Computed values

Q: What does RPBE//rev-vdW-DF2 give for SiHCl3(ads) → SiHCl2(ads) + Cl(ads) on Si-terminated CoSi2(111) at an Cl precoverage of 9.0 nm⁻² (supercell area of 1.12 nm²) (remark: not checked against measurements; the surface itself rearranges; the layer rearranges into a higher form than its reference, and a lower one may exist; may include a further rebuilding of the surface)?
A: The reaction energy (each species adsorbed separately) is 3.75 eV.

Q: What does rev-vdW-DF2 give for the reaction Mo(C6H6)2* + O* → Mo(C6H6)* + cyclo[CH(O)CHCHCHCHCH]* on Mo(111) (remark: this method puts whole depositions too far uphill)?
A: The reaction energy (each species adsorbed separately) is -3.04 eV.

Task: estimate the RPBE//r2SCAN+rVV10 result for the ligand transfer O* + SF4 → O-SF3* + F*, which hands F to a top Co atom (originally bonded to 5 O) on bare CoO(100) (1.42 nm² cell) (remark: not checked against measurements; includes a rearrangement of the surface).
Answer: reaction energy (from the separated reactants to the product) -0.32 eV

Task: estimate the optB88-vdW//rev-vdW-DF2 result for the reaction HI* + O* → OH* + I* on Al/Cu-terminated η2-CuAl(001) (axes b < c < a) (remark: not checked against measurements).
Answer: reaction energy (each species adsorbed separately) -1.64 eV

Q: What does rev-vdW-DF2//r2SCAN+rVV10 give for the reaction O-H* + AlMe2(OiPr) → O-AlMe(OiPr)* + CH4 (first ligand exchange) on hydroxylated monoclinic ZrO2(-111), with 4.5 bridging OH per nm² (cell area 1.33 nm²) (remark: not checked against measurements)?
A: The reaction energy (from the separated reactants to the separated products) is -3.69 eV, the reaction energy (from the separated reactants to the separated products, at the best site found) is -3.77 eV, the reaction energy (from the separated reactants to the adsorbed products, before desorption) is -3.81 eV and the desorption energy of the gaseous product is 0.11 eV.

Task: estimate the HSE06-D3(BJ)//r2SCAN+rVV10 result for the etch step *AlF2 + HF(g) → *AlF2-F + H (on 1 O), where F is shared with Al (HF splitting its H-F bond; once the site has reacted with 2 HF) on bare a-Al2O3 (at a site with one Al that starts bonded to F at 1.67, F at 1.75, O at 1.87, O at 1.89 and O at 1.94 Å, 1.11 nm² cell) (remark: not checked against measurements; one patch of a glass that a learned potential made; other bonds change too; the product isn't quite the equation's).
Answer: reaction energy (from the separated reactants to the product) -0.52 eV

Q: What does r2SCAN+rVV10 give for the reaction MoO2Cl2 → MoO2Cl* + Cl* (dissociative adsorption) on bare Ge(100), with buckled dimers (p(2×2)) (1.28 nm² supercell) (remark: not checked against measurements; its electronic state is in doubt)?
A: The reaction energy (from the separated reactants to the product) is -1.90 eV.

Q: What does optB88-vdW//rev-vdW-DF2 give for the reaction SiH4* → SiH3* + H* on Si-terminated tetragonal MoSi2(112) precovered with 3.6 (Cp) per nm² (supercell area of 1.65 nm²) (remark: not checked against measurements; the layer rearranges into a higher form than its reference, and a lower one may exist; the search may have missed a lower arrangement of the layer)?
A: The reaction energy (each species adsorbed separately) is -0.05 eV.

Task: estimate the r2SCAN+rVV10//rev-vdW-DF2 result for the surface reaction CC(O)CCHO_ads → CC(O)CCO_ads + H_ads on single-crystal Ir(100) (remark: not checked against measurements).
Answer: reaction energy (each species adsorbed separately) 0.23 eV

Q: What does r2SCAN+rVV10//rev-vdW-DF2 give for cleavage of Al(CH3O)Cl* into Al(CH3O)* + Cl* on a D0₂₃ ZrAl3(110) slab terminated by Al (remark: this method puts whole depositions too far uphill)?
A: The reaction energy (each species adsorbed separately) is 0.50 eV.

Task: estimate the RPBE//rev-vdW-DF2 result for the dissociation of adsorbed CH3CH2I into adsorbed CH2CH2I and H on I-precovered Ru(0001) (4.9 I atoms per nm²) (supercell area of 1.02 nm²) (remark: not checked against measurements; an adsorbed state may be short-lived).
Answer: reaction energy (each species adsorbed separately) 1.12 eV

Q: What does RPBE//r2SCAN+rVV10 give for the ligand transfer F* + SnCl2 → Cl* + SnFCl, which hands Cl to a top Li atom (originally bonded to 5 F) on LiF(100) (1.18 nm² cell) (remark: not checked against measurements; the product has a lower form)?
A: The reaction energy (from the separated reactants to the separated products) is 1.75 eV.

Q: What does r2SCAN+rVV10 give for the etch step *TaCl2 + *Cl → TaCl3(g) (the Ta is an adatom, and takes Cl from the terrace) on Ta(110) with 0.8 Cl per nm² on its terrace (1.23 nm² cell) (remark: not checked against measurements)?
A: The reaction energy (to the separated products) is 5.76 eV, the reaction energy (to the adsorbed product in its lowest form found) is 0.24 eV and the desorption energy of the gaseous product (from its lowest adsorbed form found) is 5.51 eV.

Task: estimate the optB88-vdW//rev-vdW-DF2 result for *BH3 + *F → *BH2 + *HF on Pt(111) (remark: not checked against measurements).
Answer: reaction energy (each species adsorbed separately) -0.66 eV

Q: What does RPBE//rev-vdW-DF2 give for the splitting of surface-bound Si3H8 into adsorbed SiH3SiHSiH3 and one hydrogen adatom on the silicon-terminated (110) face of Mo3Si precovered with 8.9 chlorine atoms per square nanometer (supercell area of 1.35 nm²) (remark: not checked against measurements; the layer rearranges into a higher form than its reference, and a lower one may exist)?
A: The reaction energy (each species adsorbed separately) is 1.90 eV.

Q: What does rev-vdW-DF2 give for the reaction Hf(MeCp)2(NH3)* → Hf(MeCp)(NH3)* + (MeCp)* on Hf/N-terminated HfN(100) (remark: this method puts whole depositions too far uphill)?
A: The reaction energy (each species adsorbed separately) is -0.59 eV.

Task: estimate the RPBE//rev-vdW-DF2 result for the dissociation of adsorbed Al(CH2CHCH2)(C2H5) into adsorbed Al(C2H5) and CH2CHCH2 on the Al-terminated Ni2Al3(10-11) surface (remark: this method puts whole depositions too far uphill).
Answer: reaction energy (each species adsorbed separately) -0.71 eV

Q: What does optB88-vdW//rev-vdW-DF2 give for the surface step SiI3N(C(CH3)(NCH(CH3)2))(CH(CH3)2)* → SiI3* + iPr-amd* on Ni/Si-terminated NiSi (010) (cell setting b < a < c) (iPr-amd: N,N'-diisopropylacetamidinate) (remark: not checked against measurements; the surface itself rearranges; a lower, chelated state may have been missed; an adsorbate has partly split)?
A: The reaction energy (each species adsorbed separately) is -2.68 eV.

Q: What does PBE0-D3(BJ) on r2SCAN+rVV10 geometries give for the reaction B-N + HBr → B-Br + H-N of one molecule with one B-N bond in amorphous sp²-bonded BN (at one 1.46 Å bond picked as typical, with the attacked B bonded to 3 N, and the leaving N to 3 B at angles of 121° and 129° to the bond) (remark: the same calculation in r2SCAN+rVV10 missed its lab check on reaction energies; the glass is a bond-switching model; the molecule splits at another bond first; the attacked bond doesn't fully break)?
A: The reaction energy (from the free gas and the empty glass, negative if favourable) is 0.18 eV.

Q: What does RPBE//rev-vdW-DF2 give for the reaction SiH2Cl2* → SiHCl2* + H* on Si-terminated PtSi(011) (axes b < a < c) precovered with 3.8 CH3 per nm² (supercell area of 1.58 nm²) (remark: not checked against measurements)?
A: The reaction energy (each species adsorbed separately) is -1.13 eV.

Task: estimate the r2SCAN+rVV10 result for the reaction O-H* + O-SiH2(NEt2)* → (O)2SiH2* + HNEt2 (later ligand exchange; following O-H* + SiH2(NEt2)2 → O-SiH2(NEt2)* + HNEt2; the grafted Si is bonded to one O of the surface) on low-cristobalite SiO2(101) carrying 4.9 single (Q³) SiOH groups per 100 Å² (cell area 1.63 nm²) (remark: not checked against measurements).
Answer: reaction energy (to the separated products) 0.27 eV, reaction energy (to the adsorbed products, before desorption) -0.01 eV and desorption energy of the gaseous product 0.28 eV

Q: What does r2SCAN+rVV10//rev-vdW-DF2 give for the elementary step *Rh(hfac)(CO) → *Rh(CO) + *hfac over Rh(100) (hfac: hexafluoroacetylacetonate) (remark: this method puts whole depositions too far uphill)?
A: The reaction energy (each species adsorbed separately) is 0.34 eV.

Task: estimate the optB88-vdW//rev-vdW-DF2 result for Ru(CH3)Cl(CO)3(ads) → RuCl(CO)3(ads) + CH3(ads) on mixed-terminated (Al/Ru) RuAl(110) (remark: this method puts whole depositions too far uphill).
Answer: reaction energy (each species adsorbed separately) -0.01 eV

Task: estimate the ωB97M-V//r2SCAN+rVV10 result for the ligand transfer Cl* + CH3COOH → CH3COO* + HCl, which hands CH3COO to a top Cu atom (originally bonded to 3 Cl) on (110) surface of CuCl (1.60 nm² supercell) (remark: not checked against measurements; the ligand ends on another atom; the product has a lower form; the whole slab distorted, so it may not be the real surface).
Answer: reaction energy (from the separated reactants to the separated products) 1.11 eV

Task: estimate the rev-vdW-DF2 result for the reaction Ni(CH3N(CH2)CH2CH(CH3)O)(dmap)* → Ni(dmap)* + CH3N(CH2)CH2CH(CH3)O* on Ni(111) (dmap: 1-dimethylamino-2-propoxide) (remark: this method puts whole depositions too far uphill).
Answer: reaction energy (each species adsorbed separately) -0.05 eV

Task: estimate the HSE06-D3(BJ)//r2SCAN+rVV10 result for the reaction O-H* + In(acac)3 → O-In(acac)2* + Hacac (first ligand exchange) on hydroxylated (0001) surface of wurtzite-type ZnO, bearing 5.6 bridging OH groups per square nanometre (1.08 nm² supercell) (remark: not checked against measurements; the polar slab has an unscreened field).
Answer: reaction energy (from the separated reactants to the separated products) -0.92 eV, reaction energy (from the separated reactants to the separated products, at the best site found) -1.07 eV, reaction energy (from the separated reactants to the adsorbed products, before desorption) -1.97 eV and desorption energy of the gaseous product 1.05 eV

Q: What does rev-vdW-DF2 give for the reaction SiH2Br2* → SiHBr2* + H* on Si-terminated ZrSi2(021) (axes c < a < b) (remark: not checked against measurements)?
A: The reaction energy (each species adsorbed separately) is -1.25 eV.

Q: What does r2SCAN+rVV10//rev-vdW-DF2 give for transfer of one H atom from adsorbed cyclo[C(CHCH2)CCHCHCH] to the surface, giving cyclo[C(CHCH2)CCCHCH]*, on the aluminum-terminated (100) facet of NiAl (remark: not checked against measurements)?
A: The reaction energy (each species adsorbed separately) is -0.07 eV.

Q: What does optB88-vdW//rev-vdW-DF2 give for the reaction Cu(cyclo[CCH2CH2CHCHCH2CH2CH])(hfac)* → Cu(hfac)* + cyclo[CCH2CH2CHCHCH2CH2CH]* on Al/Cu-terminated θ-CuAl2(101) (hfac: hexafluoroacetylacetonate) (remark: this method puts whole depositions too far uphill)?
A: The reaction energy (each species adsorbed separately) is -0.47 eV.

Q: What does r2SCAN on r2SCAN+rVV10 geometries give for the reaction Ta-O + H2S → Ta-SH + H-O of one molecule with one Ta-O bond in amorphous Ta2O5 network (single typical site: bond length 1.9 Å, Ta under attack with 6 O neighbors, departing O with 2 Ta neighbors and a bond angle of 141°) (remark: the same calculation in r2SCAN+rVV10 missed its lab check on reaction energies; a learned potential made the glass; other bonds change too; the search is unsure in glasses with a metal; the attacked bond doesn't fully break)?
A: The reaction energy (from the free gas and the empty glass, negative if favourable) is 2.05 eV.

Q: What does rev-vdW-DF2 give for the reaction Co(cyclo[C(CHCH3)CHCHCHCH])(EtCp)* → Co(EtCp)* + cyclo[C(CHCH3)CHCHCHCH]* on Co(0001) (remark: this method puts whole depositions too far uphill; an adsorbate's ring lies on the surface, and has nearly left its metal)?
A: The reaction energy (each species adsorbed separately) is -0.55 eV.

Q: What does PBE0-D3(BJ) on r2SCAN+rVV10 geometries give for the reaction Si-H + NH3 → Si-NH2 + H2 of one molecule with one Si-H bond in hydrogenated a-Si containing 10 atomic percent hydrogen (represented by H12Si108) (one 1.51-Å bond chosen because its product lies low, the Si under attack bonded to 1 H and 3 Si, the departing H to 1 Si) (remark: the same calculation in r2SCAN+rVV10 missed its lab check on reaction energies; a learned potential made the glass; some cells of the glass have a lower form)?
A: The reaction energy (from the free gas and the empty glass, with the by-product removed to the gas, negative if favourable) is -0.45 eV.